DFT results

Compound & Case & Functional & Remark & Result \\
\hline
Cl-doped (11$\bar{2}$1)[1$\bar{1}$00] symmetric tilt GB in hcp Ru & area per solute atom of 0.84 nm² & PBEsol & only its sign in r2SCAN was checked against measurements & Rice-Wang ΔW$_{sep}$ per solute, most favorable free-surface site on either side of the fracture (< 0 embrittling) -5.26 eV \\
sulfur substituted for aluminum at the coincidence-site-lattice (CSL) interface of Al$_3$Sc(111) and Ti(0001) & A = 0.87 nm² per solute, coincidence lattice of 1:4 surface meshes, azimuthal rotation 0°, Ti strained by -1.6% and -1.6% & RPBE & the same calculation in r2SCAN missed its lab check; an idealized interface, with no sites tried inside the Ti; the conductor would break within itself first & change in ideal work of separation per segregant atom, Rice-Wang thermodynamic model, segregant on the Ti fracture surface (negative if embrittling) -1.67 eV \\
C at the coincidence interface of Rh(111) with Ti(0001) & one solute atom per 1.00 nm², matched at 16:13 surface cells, rotated by 13.9°, Ti strained by 1.6% and 1.6% & RPBE & the same calculation in r2SCAN missed its lab check; an idealized interface, with no sites tried inside the Ti; a lower structure may exist; the conductor would break within itself first & change in ideal work of separation per segregant atom, Rice-Wang thermodynamic model, segregant on the Rh fracture surface (negative if embrittling) -0.15 eV \\
interstitial H at the metastable form of the coincidence interface of NiAl(110) with N-terminated wurtzite AlN(000-1) & one solute atom per 0.93 nm², matched at 8:11 surface cells, rotated by 12.4°, AlN strained by 3.7% and -2.7% & RPBE & the same calculation in r2SCAN missed its lab check; an idealized interface, with no sites tried inside the AlN; the clean interface may be only metastable; the conductor would break within itself first; the fracture surfaces are metastable & solute-induced change in the work of separation per solute atom in the Rice-Wang model, solute on the NiAl side after fracture (negative = embrittling) -0.64 eV \\
S substituting for Si at the coincidence interface of Si-terminated CoSi2(111) with Ru(0001) & one solute atom per 0.86 nm², matched at 7:13 surface cells, rotated by 5.2°, Ru strained by 2% and 2% & r2SCAN & this method missed its lab check; an idealized interface, with no sites tried inside the Ru; the conductor would break within itself first & solute-induced change in the work of separation per solute atom in the Rice-Wang model, solute on the CoSi$_2$ side after fracture (negative = embrittling) -1.47 eV; change in Griffith work of interfacial separation due to the solute, per unit area, solute on the CoSi$_2$ free surface after cleavage -0.28 J m-2 \\
C at the fcc Cu Σ13 (510)[001] symmetric tilt boundary & area per solute atom of 0.98 nm² & RPBE & only its sign in r2SCAN was checked against measurements & Rice-Wang ΔW$_{sep}$ per solute, most favorable free-surface site on either side of the fracture (< 0 embrittling) -0.16 eV \\
S at the Σ19 (116)[1-10] symmetric tilt grain boundary in bcc Mo & one solute atom per 0.61 nm² & r2SCAN & only its sign was checked against measurements & Rice-Wang ΔW$_{sep}$ per solute, most favorable free-surface site on either side of the fracture (< 0 embrittling) -1.76 eV; work of separation with solute minus that without, per area (solute at the most stable site of either fracture surface) -0.46 J m-2 \\
S substituting for Ti at the coherent interface of C54 TiSi2(001) with O-terminated α-quartz SiO2(0001) & one solute atom per 0.59 nm², matched at 1:1 surface cells, rotated by 0.1°, SiO2 strained by -2.9% and -3.4%, with a the shortest axis and c the longest & PBEsol & the same calculation in r2SCAN missed its lab check; an idealized interface, with no sites tried inside the SiO2; a lower, rearranged form isn't counted; the fracture surfaces are metastable; the conductor would break within itself first; the bare oxygen-rich face may have a lower form & solute-induced change in the work of separation per solute atom in the Rice-Wang model, solute on the TiSi$_2$ side after fracture (negative = embrittling) -3.94 eV \\
Cu at the coincidence interface of Rh(111) with bcc Ta(110) & one solute atom per 0.75 nm², matched at 6:5 surface cells, rotated by 19.5°, Ta strained by -0.4% and -2.4% & PBEsol & the same calculation in r2SCAN missed its lab check; an idealized interface, with no sites tried inside the Ta; the conductor would break within itself first & change in ideal work of separation per segregant atom, Rice-Wang thermodynamic model, segregant on the Ta fracture surface (negative if embrittling) -0.12 eV \\
Si replacing Al at the metastable configuration of the θ-CuAl$_2$ Σ5 (310)[001] symmetric tilt GB & area per solute atom of 0.91 nm² & PBEsol & not checked against measurements & Rice-Wang ΔW$_{sep}$ per solute, most favorable free-surface site on either side of the fracture (< 0 embrittling) -0.10 eV \\
Si_Ir at the Σ3 (112)[1$\bar{1}$0] STGB in CsCl-type IrAl & area per solute atom of 0.88 nm² & RPBE & not checked against measurements & Rice-Wang ΔW$_{sep}$ per solute, most favorable free-surface site on either side of the fracture (< 0 embrittling) -2.90 eV \\
P-doped Σ5 (001) twist grain boundary in fcc Rh & area per solute atom of 0.72 nm² & PBEsol & only its sign in r2SCAN was checked against measurements & Rice-Wang ΔW$_{sep}$ per solute, most favorable free-surface site on either side of the fracture (< 0 embrittling) -1.36 eV \\
P replacing Si at the (011) twin boundary in NiSi with the MnP structure & area per solute atom of 0.66 nm² & r2SCAN & not checked against measurements & Rice-Wang ΔW$_{sep}$ per solute, most favorable free-surface site on either side of the fracture (< 0 embrittling) -0.71 eV; work of separation with solute minus that without, per area (solute at the most stable site of either fracture surface) -0.17 J m-2; fracture-surface segregation energy, lowest over the sites of both surfaces, relative to substitutional solute in bulk NiSi (negative = attractive) -0.82 eV \\
P substituting for Co at the coincidence interface of Si-terminated CoSi2(111) with Ta-terminated WC-type TaN(0001) & solute coverage 1 atom per 0.86 nm², 7:12 coincidence cell, 10.9° rotation, TaN strained -2.2% and -2.2% & PBEsol & the same calculation in r2SCAN missed its lab check; an idealized interface, with no sites tried inside the TaN; the conductor would break within itself first & solute-induced change in the work of separation per solute atom in the Rice-Wang model, solute on the TaN side after fracture (negative = embrittling) -1.82 eV \\
N at the Rh(111)/TiN(001) coincidence interface & solute coverage 1 atom per 1.00 nm², 16:11 coincidence cell, 4.3° rotation, TiN strained 2.4% and -0.8% & r2SCAN & this method missed its lab check; an idealized interface, with no sites tried inside the TiN; the host has moments that may be an artifact & solute-induced change in the work of separation per solute atom in the Rice-Wang model, solute on the TiN side after fracture (negative = embrittling) 0.18 eV; change in Griffith work of interfacial separation due to the solute, per unit area, solute on the TiN free surface after cleavage 0.03 J m-2 \\
P at the Rh(111)/α-quartz SiO$_2$(0001) coincidence interface with O-terminated SiO$_2$ & solute coverage 1 atom per 0.81 nm², 13:4 coincidence cell, 13.9° rotation, SiO$_2$ strained -1.5% and -1.5% & PBEsol & the same calculation in r2SCAN missed its lab check; an idealized interface, with no sites tried inside the SiO2; a lower, rearranged form isn't counted; the fracture surfaces are metastable; the bare oxygen-rich face may have a lower form & change in ideal work of separation per segregant atom, Rice-Wang thermodynamic model, segregant on the Rh fracture surface (negative if embrittling) -1.27 eV \\